Computed values

Q: What does GGA-PBEsol give for C diffusing along the Σ11 (113)[1-10] STGB of fcc Ir (remark: the same calculation in r2SCAN missed its lab check)?
A: The energy of the substitutional C above the most stable state of C there is 0.80 eV and the energy of the interstitial C above the most stable state of C there is 0.00 eV.

Task: estimate the GGA-PBEsol result for C diffusion along the coincidence interface of Ru(0001) with Ti-terminated TiN(111) (matched at 16:13 surface cells, rotated by 13.9°, TiN strained by 0.3% and 0.3%) (remark: the same calculation in r2SCAN missed its lab check; an idealized interface).
Answer: energy of the substitutional C above the most stable state of C there 1.86 eV and energy of the interstitial C above the most stable state of C there 0.00 eV